Computed values

PBEsol (partly with r2SCAN force constants) + T-matrix and Boltzmann transport predicts that Ag at the Ga position in indium gallium zinc oxide (R3m) (ordered model, neutral, 1e20 defects/cm³) (remark: the same calculation in r2SCAN missed its lab check; the real, disordered material conducts heat much less well) has an avg. phonon-defect scattering rate (ΔM only, f = 0.5 THz) of 0.0020 ns⁻¹, an avg. phonon-defect scattering rate (ΔM only, f = 1 THz) of 0.033 ns⁻¹, an avg. phonon-defect scattering rate (ΔM only, f = 1.5 THz) of 0.20 ns⁻¹, an avg. phonon-defect scattering rate (ΔM only, f = 2 THz) of 0.58 ns⁻¹, an avg. phonon-defect scattering rate (ΔM only, f = 3 THz) of 1.6 ns⁻¹ and an avg. phonon-defect scattering rate (ΔM only, f = 4 THz) of 16 ns⁻¹.
PBEsol (partly with r2SCAN force constants) + T-matrix and Boltzmann transport gives Na at the C position in 3C-silicon carbide (charge +2, 1 unpaired electron, Na relaxed off the site, no free-carrier scattering, 1e20 defects/cm³) (remark: the same calculation in r2SCAN missed its lab check on dopants that give free carriers; leaves out scattering by the defect's spin or reorientation; from a small supercell, whose images affect the defect strongly; rough, as an atom is too loosely held to be harmonic) an avg. phonon-defect scattering rate (ΔM only, f = 2 THz) of 0.012 ns⁻¹, an avg. phonon-defect scattering rate (ΔM only, f = 3 THz) of 0.065 ns⁻¹, an avg. phonon-defect scattering rate (ΔM only, f = 4 THz) of 0.23 ns⁻¹, an avg. phonon-defect scattering rate (ΔM only, f = 6 THz) of 1.7 ns⁻¹, an avg. phonon-defect scattering rate (ΔM only, f = 8 THz) of 8.2 ns⁻¹ and an avg. phonon-defect scattering rate (ΔM only, f = 12 THz) of 5.2 ns⁻¹.